At the r2SCAN+rVV10 level, Hf0.75Zr0.25O2:Al (Pca2₁, 6.25% cation-site substitution, 1.56% of O sites vacant for charge balance) (stress-free, one quasi-random Hf23Zr7Al2O63 cell, lowest unconstrained path found for polarization reversal in 32 formula units) shows a volume per cation site (at the transition state) of 33.13 Å³ and a calculated band gap (at the transition state) of 4.15 eV. According to ωB97M-V//ωB97X-D3(BJ), the gas-phase dissociation ScCl2(NMe2)⁺ → ScCl2 + NMe2⁺ (rearranged) (remark: not checked against measurements; unsure, as CCSD(T) disagrees) has a dissociation energy at 0 K of 1.34 eV. According to r²SCAN, vacancy-mediated migration of hafnium in TiC (Fm-3m) (on Ti's site, paired with a vacancy of Ti) (remark: not checked against measurements) has a solute-vacancy binding energy (positive if they attract) of 0.11 eV. According to PBEsol, rutile TiO2 with 3 V for Ti and 1 Li for Ti in 16 formula units (lowest arrangement found, stress-free, space group P1) (remark: not checked against measurements) has a lowest zone-center optical phonon (48-atom cell, no LO-TO splitting) of 61 cm-1 and a highest zone-center optical phonon (48-atom cell, no LO-TO splitting) of 923 cm-1. At the r2SCAN+rVV10//rev-vdW-DF2 level, the reaction RuCp2(g) + 17/7 Al(CH3)3(g) → RuAl(s) + 10/7 Al(CH3)2Cp(g) + CpH(g) + 1/2 H2(g) + 16/7 CH4(g) (remark: this method missed its lab check, putting depositions too far uphill) shows an electronic reaction energy of -2.00 eV, a reaction free energy with each gas at 1 bar (200 °C) of -2.78 eV, a reaction free energy with each gas at 1 bar (300 °C) of -2.94 eV and a reaction free energy with each gas at 1 bar (400 °C) of -3.09 eV. At the binary-encounter-Bethe (BEB) theory on G0W0 levels//ωB97X-D3(BJ) level, gaseous GeMe2(OMe)2 (name: dimethoxydimethylgermane) (remark: this method missed its lab check) shows a peak total electron-impact ionization cross section of 19.3 Å². According to HSE06 on r2SCAN geometries, a Zn atom (bonded to 4 O; 3.16 Å from the defect) at an O vacancy holding two H (charge 0; as two H on metals; the missing O was bonded to 2 In and 1 Ga; nearest metals Ga at 2.0 Å, In at 2.0 Å, In at 2.2 Å, Ga at 3.2 Å and Ga at 3.4 Å) in non-crystalline In–Ga–Zn oxide with [In]:[Ga]:[Zn] = 3:2:1 (remark: such values missed their lab check; a learned potential made the glass) has a quadrupole coupling C_Q of ⁶⁷Zn of 23.9 MHz. According to r2SCAN ΔSCF on r2SCAN+rVV10 geometries, a Cl atom (in Cl3Si; bonded to Si) of reacted SiCl4 (split into Cl3Si (on Cu) and Cl (on Cu)) on uncovered (100) face of copper (coverage 0.99 per nm²) (remark: its lab check passed, but had no case like this; other products may be lower) has a core-level Cl 2p3/2 binding energy (from the Fermi level, calibrated to one measured line) of 199.28 eV.